Calculated properties

Q: What does SevenNet-0 (machine-learned potential) give for ordered ScGa<sub>0.5</sub>Al<sub>0.5</sub>O<sub>3</sub> [#8] (remark: without LO-TO splitting)?
A: The maximum zone-center phonon frequency (no LO-TO splitting) is 756 cm⁻¹.

Task: estimate the DFT (r2SCAN) result for zinc-blende iron mononitride [#216] (uniaxially strained by +1.6% along [110], zero transverse strain).
Answer: electronic density of states near the Fermi level (within about 0.2 eV) 0.547 states/eV per atom and average Fermi velocity 4.088 10⁵ m/s

Q: What does DFT (PBEsol) give for Co1 Ni4 Pt3 Si8 [#6]?
A: The volume is 13.0 Å^3/atom.

Q: What does WC give for R-phase BFO ((0001)-plane biaxial strain: +1.2%)?
A: The magnetic moment is 0.00 μB per atom.
In the lab, BiFeO3 (perovskite) shows a saturation moment per atom of 0.01 μB (in a saturating field, 5 K, weak ferromagnetism of canted antiferromagnet, epitaxial film, SQUID magnetometry).

Q: What does PET-OMAD-S+D3(BJ) (machine-learned potential) give for Sn4Se3S5 [Cm]?
A: The ΔE<sub>f</sub> is -0.50 eV per atom.

Q: What does LAK give for Ag1 Sc1 [#129]?
A: The electronic density of states near the Fermi level (within about 0.2 eV) is 1.130 states/eV per atom and the average Fermi velocity is 1.466 10⁵ m/s.

Q: What does r2SCAN+D4 give for Ga4TeSe2S [R3m] (remark: doubtful: it includes the strain energy of another functional's geometry)?
A: The ΔE<sub>f</sub> is -0.60 eV per atom.

Task: estimate the DFT (PBEsol) result for wurtzite BeTe [P63mc] (-2.25% biaxial strain in the (0001) plane, other dimensions held).
Answer: average nearest-neighbor distance 2.383 Å, minimum first-shell distance around Be 2.383 Å and maximum first-shell bond length around beryllium 2.414 Å

Task: estimate the PET-OMAD-S (machine-learned potential) result for ordered Ta<sub>0.25</sub>Nb<sub>0.75</sub>O<sub>2</sub> [#65].
Answer: volume 11.7 Å^3/atom

Q: What does GFN1-xTB (tight binding) give for zinc-blende InAs [F-43m] (+1.5% uniaxial strain along [111])?
A: The elastic strain energy is 1.003 meV atom⁻¹ and the uniaxial stress (tension positive) is 0.796 GPa.

Q: What does SCAN give for TiTaVSi6 [P2] (-3% biaxial strain in the (001) plane, other dimensions held)?
A: The electronic density of states near the Fermi level (within about 0.2 eV) is 0.246 states/eV per atom, the elastic strain energy is 41.00 meV atom⁻¹ and the mean in-plane stress (negative in compression) is -16.86 GPa.

Task: estimate the DFT (PBE) result for an ultrathin sheet of Hf1 S4 V1 (uniaxial ΔL/L<sub>0</sub> = -0.8% along the in-plane direction orthogonal to a shortest lattice vector).
Answer: a-axis lattice constant 3.460 Å, b-axis lattice constant 5.953 Å, average nearest-neighbor distance 2.428 Å, z<sub>max</sub> − z<sub>min</sub> of the atomic positions 2.964 Å, minimum first-shell distance around Hf 2.517 Å and maximum first-shell bond length around hafnium 2.521 Å

Q: What does DFT-LDA give for H3 I1 Sr2 [#164] (-2% strain applied along the [1-100] axis)?
A: The hole effective mass m<sub>h</sub>* harmonically averaged over directions is 0.263 m₀, the elastic strain energy is 1.584 meV atom⁻¹ and the uniaxial stress (tension positive) is -1.291 GPa.

Task: estimate the DFT (r2SCAN) result for La1 O8 Sc1 Ta2 [#3] (remark: doubtful).
Answer: hole effective mass m<sub>h</sub>* harmonically averaged over directions 2.916 m₀

Q: What does DFT (PBEsol) give for MgSnO3 [R3c] (-3% uniaxial strain along [0001], other dimensions held) (remark: without LO-TO splitting)?
A: The maximum zone-center phonon frequency (no LO-TO splitting) is 691 cm⁻¹.

Q: What does GFN1-xTB (tight binding) give for ordered Hf<sub>0.25</sub>Ti<sub>0.75</sub>O<sub>2</sub> [#12] ((001)-plane biaxial strain: +3.6%)?
A: The elastic strain energy is 18.57 meV atom⁻¹ and the mean in-plane stress (negative in compression) is 8.378 GPa.